DFT results

adsorbate-free Co (0001) facet, surface Co atom (bonded to H and 9 Co; level with the adsorbate-free surface's top heavy atom; one of 2 alike) beside reacted SiH(NMe2)3 (split into C6H18N3Si (on Co) and H (on Co)), at a coverage of 1.19/nm² by RPBE ΔSCF on r2SCAN+rVV10 geometries (remark: its lab check passed, but had no case like this; other products may be lower; about the mean of a spin-split line) => binding energy offset of the cobalt 2p3/2 photoemission peak from the substrate's own peak -0.15 eV
clean Si-Co-Si trilayer-terminated CoSi2(111), surface Co atom (bonded to 7 Si, and to Br of the adsorbate; 0.5 Å below the adsorbate-free surface's top heavy atom) beside reacted HBr (split into Br (on Co and Si) and H (on Co)), at a coverage of 0.91/nm² by r2SCAN ΔSCF on r2SCAN+rVV10 geometries (remark: its lab check passed, but had no case like this; other products may be lower) => binding energy offset of the cobalt 2p3/2 photoemission peak from the substrate's own peak -0.33 eV, initial-state term of ΔE_B(Co 2p3/2) relative to the substrate line -0.15 eV, final-state relaxation term in BE(Co 2p3/2) − BE(substrate Co 2p3/2) -0.18 eV